a-SiO$_{2}$ surface, F surface density 4.1 nm⁻², ligand transfer F* + GaCl3 → Cl* + GaFCl2, which hands Cl to a top Si atom (originally bonded to 3 O and 1 F), 1.45 nm² slab cell by ωB97M-V//r2SCAN+rVV10 (remark: not checked against measurements; one patch of a glass that a learned potential made; the surface is metastable, as it has a lower form) → energy of adsorption before the reaction step (negative if bound) -0.71 eV, energy change of reaction, separated reactants to products after desorption 0.91 eV, energy of the adsorbed products relative to the separated reactants, before desorption -0.11 eV, E$_{des}$(product) 1.02 eV